First-principles data

HSE06@PBE gives a rutile hafnium dioxide(001) slab (11.3 Å thick) a calculated lowest direct band-gap energy E_dir of 5.139 eV. As measured, bulk HfO2 (phase not stated) has a smallest direct gap of 5.9 eV.